Calculated properties

crystal	space group	system	theory	remark	result
diamond cubic Si	Fd-3m	C on Si's site next to a vacancy of Si, net spin 1 μB at charge +1 and 0 μB at charge 0	HSE06	the spin is unsure; may be a broken-symmetry spin state; the carrier changes its orbital on the way; such barriers missed their lab check, and real ones can be far lower	Marcus electron-capture barrier, q = +1 0.74 eV; ΔE_b for hole capture, q = 0 (classical, from potential energy curves along the configuration coordinate) 0.03 eV; nonradiative hole capture barrier in the Marcus approximation, charge state 0 before capture 0.00 eV
alpha-quartz SiO2	-	Cd_Si center, net spin moment: 0 μB for charge 0, 1 μB for charge -1	HISS	it has rearranged away from the named sites; a lower electronic state was found; the carrier changes its orbital on the way; one vibration describes it poorly; such barriers missed their lab check, and real ones can be far lower	Marcus electron-capture barrier, q = 0 0.05 eV; ΔE_b for hole capture, q = -1 (classical, from potential energy curves along the configuration coordinate) 0.09 eV; nonradiative hole capture barrier in the Marcus approximation, charge state -1 before capture 0.07 eV
HfO2	Pca21	interstitial H, net spin 1 μB at charge 0 and 0 μB at charge -1, in a metastable form at charge 0	r2SCAN	one charge is never the lowest (negative U); such barriers missed their lab check, and real ones can be far lower	Marcus electron-capture barrier, q = 0 0.16 eV; nonradiative hole capture barrier in the Marcus approximation, charge state -1 before capture 0.00 eV
4H-SiC	P63mc, No. 186	(V_C–As_Si) defect complex, on the hexagonal C and hexagonal Si sites, net moment 0 μB at charge +1 and 1 μB at charge 0	HISS	the carrier changes its orbital on the way; such barriers missed their lab check, and real ones can be far lower	Marcus electron-capture barrier, q = +1 0.20 eV; nonradiative hole capture barrier in the Marcus approximation, charge state 0 before capture 1.19 eV